Ga4Sb2SeSn (I-42m); DFT-HSE06; complexity factor of the electrons in HSE06: 1; electron mass in HSE06, in the lightest direction: 0.05 mₑ; electron mass in HSE06, in the heaviest direction: 0.06 mₑ; least vertical distance from the electrons' band to the next, near its edge, in HSE06: 0.64 eV; assured complexity factor of the electrons in HSE06: 0.9; assured density-of-states mass of the electrons in HSE06: 0.04 mₑ